First-principles data

[r²SCAN] V₂O₅ (vanadia) (space group Cmm2, no. 35), element: Li: capacity on filling it with Li = 142 mAh/g